DFT results

compound, space group, method, result
CuV2Te4, Pm, r2SCAN, V spin moment magnitude (with SOC) 1.95 Bohr magnetons; Te spin moment magnitude (with SOC) 0.11 Bohr magnetons; net spin magnetisation including spin-orbit coupling 3.70 μB per formula unit
Al3B4O12Pu, "C2, #5", r2SCAN, Pu spin moment magnitude (with SOC) 4.27 Bohr magnetons; net spin magnetisation including spin-orbit coupling 4.85 μB per formula unit
K2PaTe4Ti, "P2/m, #10", r2SCAN+rVV10, Pa spin moment magnitude (with SOC) 1.02 Bohr magnetons; Ti spin moment magnitude (with SOC) 1.43 Bohr magnetons
Br8Pb2Tc, "C2/m, #12", r2SCAN+rVV10, Tc spin moment magnitude (with SOC) 2.12 Bohr magnetons
O6Pu2Th, "P-3m1, #164", r2SCAN+U, Pu spin moment magnitude (with SOC) 3.51 Bohr magnetons
Cu2NiIrO6, R3, r2SCAN+U, Ni spin moment magnitude (with SOC) 1.63 Bohr magnetons; Ir spin moment magnitude (with SOC) 0.46 Bohr magnetons; net spin magnetisation including spin-orbit coupling 1.20 μB per formula unit
Li3Ce3HfS8, R-3m, r2SCAN, Ce spin moment magnitude (with SOC) 0.98 Bohr magnetons
Fr2NpO3, "Cmc21, #36", r2SCAN+U, Np spin moment magnitude (with SOC) 2.22 Bohr magnetons; net spin magnetisation including spin-orbit coupling 2.87 μB per formula unit
Ga2Ni3Yb, "P6/mmm, #191", r2SCAN, Yb spin moment magnitude (with SOC) 0.16 Bohr magnetons; net spin magnetisation including spin-orbit coupling 0.15 μB per formula unit
CrPtV6, "Amm2, #38", r2SCAN, Cr spin moment magnitude (with SOC) 1.49 Bohr magnetons; net spin magnetisation including spin-orbit coupling 0.36 μB per formula unit
N4NpU, "R-3m, #166", r2SCAN, Np spin moment magnitude (with SOC) 0.99 Bohr magnetons; N spin moment magnitude (with SOC) 0.11 Bohr magnetons; net spin magnetisation including spin-orbit coupling 0.82 μB per formula unit
NiPtRuTa, "Pmmm, #47", r2SCAN, Ni spin moment magnitude (with SOC) 0.49 Bohr magnetons; Ru spin moment magnitude (with SOC) 0.27 Bohr magnetons; net spin magnetisation including spin-orbit coupling 0.70 μB per formula unit
F6Hg3Te2V, "C2/m, #12", r2SCAN+U, V spin moment magnitude (with SOC) 0.79 Bohr magnetons; net spin magnetisation including spin-orbit coupling 1.00 μB per formula unit
Ni2Rh2Ir, R-3m, r2SCAN, Ni spin moment magnitude (with SOC) 0.92 Bohr magnetons; Rh spin moment magnitude (with SOC) 0.31 Bohr magnetons
Co2IrNb, "Ama2, #40", r2SCAN, Co spin moment magnitude (with SOC) 1.31 Bohr magnetons
NiTaV, "Imma, #74", r2SCAN, V spin moment magnitude (with SOC) 0.28 Bohr magnetons; Ni spin moment magnitude (with SOC) 0.36 Bohr magnetons; net spin magnetisation including spin-orbit coupling 0.74 μB per formula unit
Na2O19Os4Se4, "P-1, #2", r2SCAN, Os spin moment magnitude (with SOC) 0.74 Bohr magnetons
CuPu2RbS4, "Cmcm, #63", r2SCAN, Pu spin moment magnitude (with SOC) 4.54 Bohr magnetons
CoIrMnTa, "Pmmm, #47", r2SCAN, Mn spin moment magnitude (with SOC) 3.78 Bohr magnetons; Co spin moment magnitude (with SOC) 1.70 Bohr magnetons; Ir spin moment magnitude (with SOC) 0.41 Bohr magnetons; net spin magnetisation including spin-orbit coupling 5.73 μB per formula unit
BiCu2O6Ru, "C2/c, #15", r2SCAN+U, Cu spin moment magnitude (with SOC) 0.59 Bohr magnetons; Ru spin moment magnitude (with SOC) 1.40 Bohr magnetons; net spin magnetisation including spin-orbit coupling 0.99 μB per formula unit
K4Pa3Se8U, "R-3m, #166", r2SCAN+rVV10, Pa spin moment magnitude (with SOC) 1.25 Bohr magnetons; U spin moment magnitude (with SOC) 2.52 Bohr magnetons
CsZnCmS3, "Cmcm, #63", r2SCAN+rVV10, Cm spin moment magnitude (with SOC) 6.49 Bohr magnetons
Br2I2U, "C2/c, #15", r2SCAN+rVV10, U spin moment magnitude (with SOC) 1.91 Bohr magnetons; net spin magnetisation including spin-orbit coupling 1.90 μB per formula unit
CrIrPtV, "Pmmm, #47", r2SCAN, V spin moment magnitude (with SOC) 1.16 Bohr magnetons; Cr spin moment magnitude (with SOC) 2.63 Bohr magnetons; net spin magnetisation including spin-orbit coupling 1.50 μB per formula unit